Pb7SnS8 in Fm-3m by MACE-MPA-0 (machine-learned potential) → lowest optical phonon frequency at Γ (imaginary shown as negative) -57.66 1/cm